According to r²SCAN+rVV10, the Ti-site Fe dopant–oxygen vacancy complex at the 180° (100) domain wall in tetragonal BaTiO3 (a, b of SrTiO3, q = +1, defect at (0.5, 0.5, 0.5)/(0, 0.5, 0.5) of the non-polar parent cell, 65 Å² of wall plane per defect) has a minimum Fe bond length at the lowest-energy domain-wall site of 1.85 angstrom, a Bader partial charge of the iron atom at its most favorable site at the domain wall of 1.70 e, a magnetic moment of Fe (at its best place at the wall) of 3.92 μB, a min. Fe bond length (preferred domain) of 1.85 angstrom, a net Bader charge of Fe in the lower-energy domain of 1.70 e and a magnetic moment of Fe (in its preferred domain) of 3.92 μB.